DFT results

Formula, Symmetry, Case, Method, Density of states N(E) averaged over approximately EF ± 0.2 eV [states/eV per atom]
InTeS, No. 63, -, HSE12s+SOC, 0.098
HfTiNbSn(110) surface, No. 99, 4.9 Å film, HSE06, 0.616
HfRhNiSn(110) surface, No. 216, 9.0 Å film, OFR2, 0.696
BaCuSn(110) surface, No. 12, 8.3 Å film, optB86b-vdW, 0.772